- InP, bismuth substitutional on indium, total magnetic moment 0 μB for q = +2 and 1 μB for q = +1: r²SCAN (remark: such values missed their lab check) relaxation energy in charge state +2, from the equilibrium geometry of charge state +1 0.16 eV, Huang-Rhys parameter for charge state +2, from the relaxed geometry of charge state +1 6.5, effective phonon energy at charge +2, +2/+1 configuration coordinate 22 meV, relaxation energy in charge state +1, from the equilibrium geometry of charge state +2 0.18 eV, Huang-Rhys parameter for charge state +1, from the relaxed geometry of charge state +2 7.1, effective phonon energy at charge +1, +2/+1 configuration coordinate 23 meV
- beta-Ga₂O₃, sulfur substitutional on oxygen, O sublattice position coordinated by 3 Ga atoms, mean separation 1.91 Å, total spin magnetization 1 μB (charge state +3), 0 μB (charge state +2): DD-r2SCAN (remark: one charge is never the lowest (negative U); such values missed their lab check) relaxation energy in charge state +3, from the equilibrium geometry of charge state +2 1.17 eV, Huang-Rhys parameter for charge state +3, from the relaxed geometry of charge state +2 34, effective phonon energy at charge +3, +3/+2 configuration coordinate 29 meV, relaxation energy in charge state +2, from the equilibrium geometry of charge state +3 1.29 eV, Huang-Rhys parameter for charge state +2, from the relaxed geometry of charge state +3 36, effective phonon energy at charge +2, +3/+2 configuration coordinate 30 meV
- α-quartz SiO₂, defect pair of a germanium substitutional on silicon and a tin substitutional on silicon, total magnetic moment 1 μB for q = -1 and 0 μB for q = -2: HSE (remark: the same atoms are lower as another defect; such values missed their lab check) relaxation energy in charge state -1, from the equilibrium geometry of charge state -2 1.49 eV, Huang-Rhys parameter for charge state -1, from the relaxed geometry of charge state -2 44, effective phonon energy at charge -1, -1/-2 configuration coordinate 28 meV, relaxation energy in charge state -2, from the equilibrium geometry of charge state -1 1.46 eV, Huang-Rhys parameter for charge state -2, from the relaxed geometry of charge state -1 42, effective phonon energy at charge -2, -1/-2 configuration coordinate 29 meV
- corundum (Al₂O₃), silver substitutional on aluminum, total magnetic moment 1 μB for q = +1 and 2 μB for q = 0: HSE (remark: such values missed their lab check) relaxation energy in charge state +1, from the equilibrium geometry of charge state 0 1.01 eV, Huang-Rhys parameter for charge state +1, from the relaxed geometry of charge state 0 15, effective phonon energy at charge +1, +1/0 configuration coordinate 57 meV, relaxation energy in charge state 0, from the equilibrium geometry of charge state +1 1.16 eV, Huang-Rhys parameter for charge state 0, from the relaxed geometry of charge state +1 17, effective phonon energy at charge 0, +1/0 configuration coordinate 58 meV